Computed values

1. KScMnCl6 [P312]: MACE-MPA-0 (machine-learned potential) (remark: doubtful: it relaxed to a cell whose proportions differ from the given one's by over 8%; without LO-TO splitting) highest zone-center phonon 259 cm⁻¹
2. K2AsF5 [I4mm]: HSE06 (remark: without LO-TO splitting) highest zone-center phonon 636 cm⁻¹
3. RbTlO [R3m]: HSE12s+SOC electron effective mass 0.29 electron masses
4. AuAg4In [P3m1]: AM05 volume 17.7 Å³ per atom
5. WMoAl2 [Pm]: HSEsol (remark: doubtful) mean Fermi velocity 5.695 10⁵ m/s
6. ZrRu2Sn [Fm-3m]: r2SCAN (remark: without LO-TO splitting) highest zone-center phonon 214 cm⁻¹
7. Bi2Si2O7 [C2/m], 3 GPa: PBEsol (remark: without LO-TO splitting) highest zone-center phonon 1030 cm⁻¹
8. BaHfV2O8 [P-3m1], +2% biaxial strain in (10-10), no Poisson relaxation: PBEsol energy relative to the unstrained cell 5.934 meV/atom, mean in-plane stress, positive in tension 2.772 GPa
9. Au2CuVTe4 [P-42m]: r2SCAN hole mass (harmonic mean over directions) 0.314 m_e, highest zone-centre vibration of the computed cell 265.7 cm⁻¹
10. YAuGe [P63mc]: PBEsol density of states within about 0.2 eV of the Fermi level 0.252 states/eV per atom
11. Co4Ni2Pt3 [C2/m]: HSE06 (remark: doubtful: the reference from which the result counts may be unsound) energy of mixing from Ni2Pt and Co2Pt in the P-3m1 structure -64.73 meV/atom
12. W2NbSi6 [Fmmm]: HISS computed band gap 0.00 eV